With r2SCAN, we obtain for LaRhSi2 (space group P21/m) a volume per atom of 19.1 Å³/atom. With r²SCAN+rVV10, we obtain for cubic KNa2Bi (space group Fm-3m, no. 225) an average K Bader charge of 0.68 e, an average Na Bader charge of 0.77 e and an average Bi Bader charge of -2.22 e. With r2SCAN, we obtain for the Mössbauer signal from 121Sb nuclei in orthorhombic PdPt5Sb2 (space group Pbam, no. 55) a δ_IS (Sb, rel. to InSb) of 0.78 mm/s, an e²qQ for Sb of 3.10 mm/s, an EFG tensor eigenvalue V_zz for Sb of -7.08 ×10²¹ V/m² and an asymmetry parameter of the electric field gradient at Sb of 0.56. With r2SCAN, we obtain for orthorhombic sodium lithium tetraborate (NaLiB4O7) (space group Fdd2, no. 43) an effective mass of electrons of 0.65 mₑ. Calculations on tetragonal Hf8Ti2FeSb5 (space group I422, no. 97) with r2SCAN yield a Fe-site μ_spin magnitude (incl. SOC) of 2.53 Bohr magnetons and a net μ_spin (SOC) of 2.20 μB per formula unit. Calculations on the 99Ru Mössbauer spectrum of Sc6RuPt5 (space group Cmmm) with r2SCAN yield an isomer shift at Ru nuclei with respect to a metallic Ru absorber of -0.14 mm/s. With r²SCAN+rVV10, we obtain for orthorhombic FrHoCdSe3 (space group Cmcm, no. 63) a formation energy from the elements of -1.59 eV per atom. With r2SCAN, we obtain for BaZn2GeSi (space group I4mm) a volume per atom of 21.0 Å³/atom.